Computed values

r²SCAN predicts that migration of the Zr interstitial in SeZn (zinc-blende, q = +2, unpaired electrons: 2) (remark: The search reached its limit of time before it had tried every likely hop, so a lower path is likelier than usual; If the spin changes on the way, to 0 unpaired electrons, the barrier in r2SCAN could be as low as 0.74 eV; If the spin changes on the way, to 0 unpaired electrons, the barrier in HSE06 could be as low as 0.90 eV; this method missed its lab check) has a migration barrier (in all three dimensions) of 1.31 eV. r²SCAN predicts that Zn migration by the interstitial mechanism in La2O3 (hexagonal, charge +2) (remark: The lowest form's or the saddle's largest moves, in the smaller cell and then in HSE06, add up to over 0.8 Å, so HSE06's value is less sure; this method missed its lab check) has a migration barrier (within the (0 0 1) plane) of 0.30 eV. HSE predicts that migration of the N interstitial in CSi (4H, q = 0, unpaired electrons: 1) (remark: this method missed its lab check) has a migration barrier (within the (0 0 1) plane) of 2.57 eV. CCSD(T) embedded in RPA+ gives Cu migration by the interstitial mechanism in MoS2 (bulk 2H, charge +1) (remark: The program warned of gap_may_close; The program warned of embedding_orbital_count_uncertain and gap_may_close; this method missed its lab check) a migration barrier (within the (0 0 1) plane) of 0.51 eV.